Compound; Case; Theory; Remark; Band shift due to the defect at cation plane 1, relative to EF [eV]; Band shift due to the defect at cation plane 2, relative to EF [eV]; Band shift due to the defect at cation plane 3, relative to EF [eV]; Band shift due to the defect at cation plane 4, relative to EF [eV]; Band shift due to the defect at cation plane 5, relative to EF [eV]; Band shift due to the defect at cation plane 6, relative to EF [eV]
(001)-oriented polar orthorhombic Hf0.5Zr0.5O2 (space group Pca2_1) between short-circuited (110)-oriented tungsten electrodes; 8 cation monolayers, chemically ordered alloy, epitaxially strained bcc W, ideal abrupt monodomain, nonpolar reference cubic fluorite, P up from the bottom to the top electrode, single interstitial O between cation planes 7 and 8 (from the bottom), one per 79 Å² of cell area, charge-neutral, planes counted from the interface P points away from (the bottom); r2SCAN+rVV10; not checked against measurements; 0.03; 0.08; 0.12; 0.16; 0.19; 0.18
(001)-oriented polar orthorhombic Hf0.5Zr0.5O2 (space group Pca2_1) between short-circuited (111)-oriented gold electrodes; 8 cation planes thick, ordered alloy, fcc Au strained to fit the film, abrupt single-domain model, polarization counted from cubic fluorite, polarized from bottom to top, with one O moved from the film's outermost layer into the electrode at the top interface, one per 79 Å², neutral cell, planes counted from the interface that the polarization points away from; r2SCAN+rVV10; "not checked against measurements; an electrode reconstructed; the defect may be spread over several sites"; -0.12; -0.19; -0.21; -0.25; -0.30; -0.34
wurtzite-type AlN(0001) capacitor with Ni-terminated NiSi2(001) electrodes at zero bias; 8 cation planes thick, fluorite-type NiSi2 strained to fit the film, abrupt single-domain model, polarized from bottom to top, with one N vacancy in the outermost layer at the top interface, one per 75 Å², neutral cell, planes counted from the interface that the polarization points away from; r2SCAN+rVV10; "not checked against measurements; an electrode reconstructed"; -0.06; -0.11; -0.17; -0.23; -0.29; -0.34